First-principles data

| formula | symmetry | case | theory | remark | result |
|---|---|---|---|---|---|
| TaMo3N4 | - | film with its surfaces parallel to the (10-10) planes, thickness: approx. 7 Å | r²SCAN+D3(BJ)+SOC | - | work function Φ 4.57 eV |
| tausonite (SrTiO3) | - | O-site S, on 1 of 24 sublattice sites | DFT-PBE | doubtful: it includes the strain energy of another functional's geometry | substitutional energy 4.45 eV |
| Ga4AlAs2PSb2 | Cm, monoclinic | - | DFT-PBE | - | volume 25.4 Å^3/atom |
| HfZrSi2O8 | I-4m2, tetragonal | neutral missing Si atom (site 1 of 2), 36-atom host supercell | DFT-PBEsol | - | total spin magnetic moment of the cell 4 μ_B; max. atomic spin moment ms 0.697 μ_B |